Task: estimate the r2SCAN result for ZnTe [F$\bar{4}$3m] (under (111)[$\bar{1}$$\bar{1}$2] shear, all other stress components relaxed).
Answer: shortest Zn–Te bond length at peak stress among bonds present in the unstrained crystal 2.58 Å and largest separation of initially neighbouring zinc and tellurium atoms at the highest stress reached 2.88 Å